Calculated properties

Calculations on Va(Fe)⁰ (11-fold site) in NiFeB [Pmma] (36-site supercell) with r2SCAN yield a mean outward shift of the defect site's first shell of neighbours of -0.059 Å and a largest shift of a host atom of 0.265 Å.
With r2SCAN, we obtain for Va(Sn)⁰ (next to 2 Si and 2 Sn) in Sn₃Ge₈Si [Pmm2] (24 atoms per supercell, pure elements as reference) a formation energy of 1.83 eV.
Calculations on AlIn₄P₂As₃(010) surface [Cm] (t_film = 8.4 Å) with r2SCAN yield an ionization energy of 5.39 eV.
Calculations on Hg(Zn) (site 4 of 4) in Zn₇Ir₃ [P1̄] (substituted fraction x = 1/21) with PBEsol yield a substitution energy of 0.87 eV.
With r2SCAN+SOC, we obtain for RuNb₈(101) surface [I4/mmm] (t_film = 6.1 Å) a density of states within about 0.2 eV of the Fermi level of 1.070 states/eV per atom.
Calculations on Pb₅SSe₄ [Immm] with HSE06 yield a formation energy of -0.60 eV/atom.
With PBEsol, we obtain for Zr(Hf) in HfTi₂CN₂ [P3̄m1] (doped with 12.5% zirconium) a density of states within about 0.4 eV of the Fermi level of 0.329 states/eV per atom.
Calculations on Va(As)⁰ (site 3 of 3) in AlGa₆As₇ [R3] (42 atoms per supercell, pure elements as reference) with HSE06 (remark: doubtful: it includes the strain energy of another functional's geometry) yield a formation energy of 4.03 eV.
With HSE06, we obtain for P(S) (5-fold site) in CuScCaS₃ [Cmcm] (substituted fraction x = 1/18) a computed widest gap near the Fermi level of 1.641 eV and a computed gap between filled and empty levels of 0.000 eV.
Calculations on AlSc₆N₇ [R3̄m] with PET-OMat-S (machine-learned potential) yield an elastic constant C44 of 134.8 GPa and a Poisson's ratio (Hill average) of 0.211.
Calculations on the (11-20) surface of CaHgBr2 [R-3m] (10.4 Å film) with HISS yield a computed smallest direct gap of 3.612 eV.
With rMS-RPBEl, we obtain for Al₅NP₃As(100) surface [Imm2] (t_film = 3.8 Å) a surface energy of 0.64 J/m2.